DFT results

Hf10Ga6C in P-31m, neutral Ga interstitial, 34-atom cell, from the pure elements | r2SCAN | formation energy: 0.72 eV
Hf₃Zr₂TiGe₃ in Amm2, orthorhombic | MACE-MPA-0 (machine-learned potential) | transverse speed of sound in a polycrystal: 2.616 km/s | elastic Debye temperature: 326.2 K
ordered Cd₀.₈₇₅Hg₀.₁₂₅Se₀.₈₇₅Te₀.₁₂₅ in P3m1, trigonal, Ga_Cd (site 4 of 7), dopant: Ga, 14.3% | PBEsol | theoretical gap between filled and empty levels: 0.000 eV
Sr₆SeTe₅ in C2/m, monoclinic, Bi_Te (site 1 of 3), 1-in-15 replacement | r2SCAN+D3(BJ) | net spin moment of the cell: 1 μB | largest spin moment on one atom: 0.514 μB